DFT results

* the reaction Mo(PF3)6* → Mo(PF3)5* + PF3* on Mo(110) precovered with 6.8 NH per nm², 1.75 nm² cell: harmonic transition-state theory on rev-vdW-DF2 (remark: this method missed its lab check on clean surfaces' barriers; only an estimate, as no saddle converged; may be too fast, as any rise to the separated fragments isn't counted) log10 of the forward rate constant in s⁻¹ (200 °C) 2.0, log10 of the forward rate constant in s⁻¹ (300 °C) 3.9, log10 of the forward rate constant in s⁻¹ (400 °C) 5.2, log10 of the reaction probability per collision from the gas (300 °C, if the layer doesn't block it) -9.9
* reaction CH<sub>3</sub>CH<sub>2</sub>OH* → CH<sub>3</sub>CHOH* + H* on Ru(0001) precovered with 1.3 DMBD per nm², 1.59 nm² cell, dmbd: 2,3-dimethylbutadiene: harmonic transition-state theory on rev-vdW-DF2 (remark: this method missed its lab check on clean surfaces' barriers) log10 of the forward rate constant in s⁻¹ (200 °C) 6.0, log10 of the forward rate constant in s⁻¹ (300 °C) 7.1, log10 of the forward rate constant in s⁻¹ (400 °C) 7.9, log10 of the backward rate constant in s⁻¹ (300 °C, per site at unit coverages) 5.4
* reaction CH<sub>3</sub>OH* → CH<sub>3</sub>O* + H* on Ir(211) precovered with 1.6 hfac per nm², 1.82 nm² cell, hfac: hexafluoroacetylacetonate: harmonic transition-state theory on rev-vdW-DF2 (remark: this method missed its lab check on clean surfaces' barriers) log10 of the forward rate constant in s⁻¹ (200 °C) 5.8, log10 of the forward rate constant in s⁻¹ (300 °C) 7.1, log10 of the forward rate constant in s⁻¹ (400 °C) 8.0, log10 of the backward rate constant in s⁻¹ (300 °C, per site at unit coverages) 3.1
* H loss from cyclo[CH(O)CHCHCH<sub>2</sub>CHCH]* to the surface, giving cyclo[CH(O)CHCHCHCHCH]* + H*, on Rh(100): harmonic transition-state theory on rev-vdW-DF2 (remark: this method missed its lab check on barriers) log10 of the forward rate constant in s⁻¹ (200 °C) 9.5, log10 of the forward rate constant in s⁻¹ (300 °C) 10.2, log10 of the forward rate constant in s⁻¹ (400 °C) 10.7, log10 of the backward rate constant in s⁻¹ (300 °C, per site at unit coverages) 4.3
* reaction Al(N(CH<sub>3</sub>)<sub>2</sub>)3* → Al(N(CH<sub>3</sub>)<sub>2</sub>)2* + N(CH<sub>3</sub>)<sub>2</sub>* on Al/Ni-terminated NiAl(110) precovered with 8.5 CO per nm², surface cell area 1.64 nm²: harmonic transition-state theory on RPBE//rev-vdW-DF2 (remark: the surface itself rearranges; may be too fast, as any rise to the separated fragments isn't counted; the reactant is unbound in this method, so this means little) log10 of the forward rate constant in s⁻¹ (200 °C) -14.2, log10 of the forward rate constant in s⁻¹ (300 °C) -10.0, log10 of the forward rate constant in s⁻¹ (400 °C) -7.0